Simulation summary

crystal  case  method  remark  result
one O₂ molecule on free-standing pristine monolayer InSe  in its physisorption well  RPBE-D3(0) on r2SCAN+rVV10 geometries  the molecule can also react with the sheet  total spin moment Ms 2 μ_B
an O vacancy with added S near the interface of amorphous Al2O3 on β-Ga2O3(-201)  1.1 Å into the amorphous Al2O3 from interface 1  HSE06  one site in one model; the passivant doesn't stay bonded at the defect  net spin moment of the cell at charge +4 0.00 μ_B; shortest bond length of the S atom, to O, charge state +4 1.586 Å; q_IAO(S), charge state +4 0.89 e
N_O-H complex near the a-HfO₂/a-InGa₃Zn₂O₈ interface  0.6 Å into the amorphous InGa3Zn2O8 from interface 1  HSE06  one site in one model  net spin moment of the cell at charge 0 0.00 μ_B
Ga replacing Si near the interface of SiO₂ on the polar Al₀.₂₅Ga₀.₇₅N surfaces  1.2 Å into the amorphous SiO2 from interface 2, the N face, (000-1), of Al0.25Ga0.75N against SiO2, at a site bonded to 1 N + 3 O  HSE06  one site in one model  net spin moment of the cell at charge -1 0.00 μ_B; shortest bond length of the Ga atom, to O, charge state -1 1.753 Å; q_IAO(Ga), charge state -1 1.11 e
interstitial hydrogen near the interface of SiO₂ with Si₀.₇₅Ge₀.₂₅(110) pseudomorphically strained to Si  1.3 Å into the amorphous SiO2 from interface 1, bonded to 1 O at charge +1, bonded to 1 Si at charge -1  HSE06  one site in one model; its rebonding leaves an atom further out short of a bond  net spin moment of the cell at charge 0 1 μ_B; shortest bond length of the H atom, to Si, charge state 0 1.492 Å; q_IAO(H), charge state 0 -0.11 e; Hirshfeld spin on the main spin-bearing atom, Ge, q = 0 0.47 μ_B
Pt on Si's site with added H near the interface of HfO2/SiO2 on Si0.75Ge0.25(001) strained to Si  3.1 Å into the Si0.75Ge0.25 from interface 1, the upper (001) face of Si0.75Ge0.25 against SiO2  HSE06  one site in one model  net spin moment of the cell at charge -1 0.00 μ_B
O dangling bond (backed by one Si) with added F near the interface of SiO2 on the polar faces of 4H-SiC  3.3 Å into the amorphous SiO2 from interface 1, the Si face, (0001), of 4H-SiC against SiO2  HSE06  one site in one model; the passivant doesn't stay bonded at the defect; the defect moves or rebonds away from this site; its depth differs with its charge  net spin moment of the cell at charge +1 1 μ_B; shortest bond length of the F atom, to Si, charge state +1 1.591 Å; q_IAO(F), charge state +1 -0.52 e; Hirshfeld spin on the main spin-bearing atom, O, q = +1 0.87 μ_B
O vacancy with added NH near the interface of Al2O3 on cation-terminated In0.5Ga0.5As(001)  0.1 Å into the In0.5Ga0.5As from interface 1, the upper cation-terminated (001) face of In0.5Ga0.5As against Al2O3  HSE06  one site in one model  net spin moment of the cell at charge 0 0.00 μ_B
one NO molecule on free-standing graphene with a six-atom hole (one ring) whose 6 rim atoms each carry one H  in its physisorption well  HSE06-D3(BJ) on r2SCAN+rVV10 geometries  -  total spin moment Ms 1 μ_B
V_O + 2 H near the m-HfO₂(001)/a-SiO₂ interface  2.5 Å into the monoclinic HfO2 from interface 1  HSE06  one site in one model  net spin moment of the cell at charge -1 1 μ_B; Hirshfeld spin on the main spin-bearing atom, Hf, q = -1 0.33 μ_B
V_As near the Al₂O₃/GaAs(001) interface (Ga-terminated GaAs)  4.7 Å into the GaAs from interface 1, the upper cation-terminated (001) face of GaAs against Al2O3, at a site bonded to 4 Ga  HSE06  one site in one model  net spin moment of the cell at charge +3 0.00 μ_B; shortest Ga-Ga distance across the vacancy in charge state +3 4.79 Å
near-interface N_O in an a-HfO₂/a-In₃GaZn₂O₈ stack  2.6 Å into the amorphous In3GaZn2O8 from interface 1, at a site bonded to 3 In + 1 Zn  HSE06  one site in one model  net spin moment of the cell at charge +1 0.00 μ_B; shortest bond length of the N atom, to O, charge state +1 1.478 Å; q_IAO(N), charge state +1 -0.75 e